Calculated properties

ωB97M-V/C-PCM//B3LYP-D4 run on aqueous Zr-O scission with OH⁻ as the etching species (Zr(OH)3-OZr(OH)3 cluster for ZrO2), 2 further explicit waters, etchant at 1 mol/L, hydrolysis (remark: this method missed its lab check; includes the metal's uptake of water; the metal may hold too few waters; forms with a further bridge, which can be much lower, were left out) finished: Gibbs free energy of the reactant complex relative to the separated reactants at 25 °C = -152.6 kJ/mol, ΔG‡ (Zr–O cleavage, 25 °C, vs. separated reactants) = -83.6 kJ/mol, G(product complex) − G(separated reactants) at 25 °C = -106.0 kJ/mol
ωB97M-V/SMD//B3LYP-D4 run on reaction of H3O⁺(aq) with the InAs model cluster In(OH)2(H2O)-AsH2 that hydrolyzes the In–As bond, 4 further explicit waters, etchant at 1 mol/L, hydrolysis (remark: this method missed its lab check; includes the metal's uptake of water; the metal may hold too few waters) finished: Gibbs free energy of the reactant complex relative to the separated reactants at 25 °C = -48.1 kJ/mol, Gibbs energy of TS1 with respect to the separated reactants at 25 °C, step with 3 H transfers = 47.6 kJ/mol, ΔG(separated reactants → intermediate) at 25 °C (bond intact, no new groups on the metal other than aqua ligands) = -9.5 kJ/mol, ΔG‡(TS2) with respect to the separated reactants for In–As bond scission at 25 °C = 10.6 kJ/mol, G(product complex) − G(separated reactants) at 25 °C = -12.1 kJ/mol
ωB97M-V/C-PCM//B3LYP-D4 run on Si(NHSiH3)2(NH2)-NH2 + 2 HF reaction in water (Si–N cleavage, silicon nitride cluster model), 3 further explicit waters, etchant at 1 mol/L, its parts already together, associative path (remark: this method missed its lab check) finished: Gibbs free energy of the reactant complex relative to the separated reactants at 25 °C = -8.9 kJ/mol, relative Gibbs energy of TS1 (Si-F bond forming and H transfer, 25 °C, separated reactants taken as zero) = 12.2 kJ/mol, Gibbs energy change from the separated reactants to the first intermediate (adduct) at 25 °C = -37.4 kJ/mol, G(TS2, 2 H transfers) − G(separated reactants) at 25 °C = -34.5 kJ/mol, Gibbs free energy of the second intermediate (adduct) relative to the separated reactants at 25 °C = -68.8 kJ/mol, free energy of the third transition state (Si-N bond breaking) with respect to the isolated reactants at 25 °C = -30.9 kJ/mol
r²SCAN-D4/SMD//B3LYP-D4 run on reaction of H3O⁺(aq) with the ZrO2 model cluster Zr(OH)3-OZr(OH)3 that hydrolyzes the Zr–O bond, 2 further explicit waters, etchant at 1 mol/L, hydrolysis (remark: this method missed its lab check; includes the metal's uptake of water; the metal may hold too few waters; forms with a further bridge, which can be much lower, were left out) finished: Gibbs free energy of the reactant complex relative to the separated reactants at 25 °C = -85.5 kJ/mol, ΔG‡ (Zr–O cleavage, 25 °C, vs. separated reactants) = -42.8 kJ/mol, G(product complex) − G(separated reactants) at 25 °C = -50.6 kJ/mol
ωB97M-V/SMD//B3LYP-D4 run on the aqueous cleavage of the Ge-Si bond of Ge(SiH3)3-SiH3 (a cluster model of SiGe) by OH⁻ with N(CH3)4⁺, 3 further explicit waters, etchant at 1 mol/L, its parts already together, direct path with no adduct (remark: this method missed its lab check) finished: Gibbs free energy of the reactant complex relative to the separated reactants at 25 °C = 27.4 kJ/mol, Gibbs free energy of the intermediate (bond cleaved, new group on the central atom) relative to the separated reactants at 25 °C = 113.7 kJ/mol, TS2 free energy referenced to the free reactants (H-transfer step, T = 25 °C) = 127.5 kJ/mol, G(product complex) − G(separated reactants) at 25 °C = 31.8 kJ/mol
LC-ωPBE-D3(BJ)/SMD//B3LYP-D4 run on rupture of the Si–N linkage of Si(CH2SiH3)(OH)2-NHSiH3 (a molecular model of SiCN) on attack by HF together with HCl in water, 3 further explicit waters, etchant at 1 mol/L, its parts already together, associative path (remark: this method missed its lab check) finished: Gibbs free energy of the reactant complex relative to the separated reactants at 25 °C = 2.1 kJ/mol, activation free energy from the separated reactants to the first transition state (Si–F bond formation) at 25 °C = 27.3 kJ/mol, G(adduct intermediate) − G(separated reactants) at 25 °C = -9.6 kJ/mol, ΔG‡(TS2) with respect to the separated reactants for Si–N bond scission at 25 °C = -2.6 kJ/mol, G(product complex) − G(separated reactants) at 25 °C = -70.8 kJ/mol
ωB97M-V/SMD//B3LYP-D4 run on the aqueous cleavage of the In-O bond of In(OH)F(H2O)-OIn(OH)2(H2O) (a cluster model of In2O3) by H3PO4, 3 further explicit waters, etchant at 1 mol/L, a path on which the metal first binds the new group (remark: this method missed its lab check; includes the metal's uptake of water; the metal may hold too few waters; forms with a further bridge, which can be much lower, were left out) finished: Gibbs free energy of the reactant complex relative to the separated reactants at 25 °C = -98.3 kJ/mol, activation free energy from the separated reactants to the first transition state (In–O bond formation) at 25 °C = -84.1 kJ/mol, ΔG‡(TS2) with respect to the separated reactants for In–O bond scission at 25 °C = -79.8 kJ/mol, G(product complex) − G(separated reactants) at 25 °C = -91.5 kJ/mol
ωB97M-V/SMD//B3LYP-D4 run on aqueous cleavage of the Si-O bond of Si(C(CH3)3)(OH)2-OSiH3 (a cluster model of a low-k film or a silane's monolayer) by water (helped by H3PO4), 3 further explicit waters, etchant at 1 mol/L, associative path (remark: this method missed its lab check) finished: Gibbs free energy of the reactant complex relative to the separated reactants at 25 °C = 10.8 kJ/mol, G(adduct intermediate) − G(separated reactants) at 25 °C = 115.0 kJ/mol, G(product complex) − G(separated reactants) at 25 °C = 35.7 kJ/mol